{"compound": "aqueous cleavage of the Ge-O bond of GeH(GeH3)2-OH (a cluster model of germanium) by F⁻", "system": "associative attack at 1 molar etchant, with 3 more water molecules included explicitly", "method": "ωB97M-V/SMD//B3LYP-D4", "remark": "this method missed its lab check", "Gibbs free energy of the intermediate (adduct) relative to the separated reactants at 25 °C [kJ mol⁻¹]": 47.0, "Gibbs energy change from the separated reactants to transition state 2 (Ge–O bond scission accompanied by 2 hydrogen transfers) at 25 °C [kJ mol⁻¹]": 85.5, "free energy of the product complex with respect to the isolated reactants at 25 °C [kJ mol⁻¹]": 76.9}
{"compound": "the aqueous cleavage of the B-O bond of B(OH)2-OSi(OH)3 (a cluster model of borosilicate glass) by water (helped by HF)", "system": "3 further explicit waters, etchant at 1 mol/L, associative path", "method": "ωB97M-V/C-PCM//B3LYP-D4", "remark": "this method missed its lab check", "Gibbs free energy of the intermediate (adduct) relative to the separated reactants at 25 °C [kJ mol⁻¹]": 41.3}
{"compound": "aqueous Sn-O scission with HF as the etching species (Sn(OH)2F-OSn(OH)3 cluster for SnO2)", "system": "with 3 extra explicit water molecules and 1 M etchant, route where the new group first attaches to the metal", "method": "LC-ωPBE-D3(BJ)/SMD//B3LYP-D4", "remark": "this method missed its lab check; includes the metal's uptake of water; the metal may hold too few waters; forms with a further bridge, which can be much lower, were left out", "relative Gibbs energy ΔG of the intermediate (bond uncleaved, incoming non-water group bound to the metal, 25 °C, separated reactants as zero) [kJ mol⁻¹]": -130.3, "Gibbs free energy of TS2 (Sn–O bond cleavage with H transfer) relative to the separated reactants at 25 °C [kJ mol⁻¹]": -74.6}
{"compound": "aqueous Si-O scission with H3PO4 as the etching species (Si(OSiH3)2Cl-OSiH3 cluster for SiO2)", "system": "associative attack at 1 molar etchant, with 3 more water molecules included explicitly", "method": "LC-ωPBE-D3(BJ)/SMD//B3LYP-D4", "remark": "this method missed its lab check", "Gibbs free energy of the intermediate (adduct) relative to the separated reactants at 25 °C [kJ mol⁻¹]": 39.0}
{"compound": "the aqueous cleavage of the Ga-As bond of Ga(OH)2(H2O)-AsH2 (a cluster model of GaAs) by acid hydrolysis with H3O⁺", "system": "2 further explicit waters, etchant at 1 mol/L, hydrolysis", "method": "ωB97M-V/SMD//B3LYP-D4", "remark": "this method missed its lab check; includes the metal's uptake of water; the metal may hold too few waters", "Gibbs free energy of the intermediate (bond intact, no new ligand other than water on the metal) relative to the separated reactants at 25 °C [kJ mol⁻¹]": 6.2, "free energy of the product complex with respect to the isolated reactants at 25 °C [kJ mol⁻¹]": -9.6}
{"compound": "cleavage of the Ge–F bond in Ge(OH)3-F by aqueous H3PO4", "system": "associative attack at 1 molar etchant, with 3 more water molecules included explicitly", "method": "ωB97M-V/SMD//B3LYP-D4", "remark": "this method missed its lab check", "Gibbs free energy of the intermediate (adduct) relative to the separated reactants at 25 °C [kJ mol⁻¹]": -4.9}